Simulation summary

Crystal; Symmetry; Theory; Result
InS; R3m; DFT-r2SCAN; "powder d_eff 18.3 pm/V; d_max for E(2ω) ∥ E(ω) 26.4 pm/V; Miller's ratio 0.126 pm/V"
SrTiTeO6; #149; DFT-r2SCAN; "powder d_eff 2.50 pm/V; d_max for E(2ω) ∥ E(ω) 3.62 pm/V; Miller's ratio 0.121 pm/V"
AgAlTeSe; Cc; DFT-r2SCAN; "powder d_eff 23.8 pm/V; d_max for E(2ω) ∥ E(ω) 42.9 pm/V; Miller's ratio 0.115 pm/V"
RuSeS; #198; DFT-r2SCAN; "powder d_eff 9.74 pm/V; d_max for E(2ω) ∥ E(ω) 13.3 pm/V; refractive index n 3.935; Miller's ratio 0.003 pm/V"